First-principles data

1. wurtzite GaN (space group P63mc): DFT (PBE) computed Eg (direct) 1.71 eV [observed: band gap = 3.4 eV (hexagonal)]
2. TlBiInF7 (space group Cm): hybrid DFT (HSE06) computed Eg (direct) 4.97 eV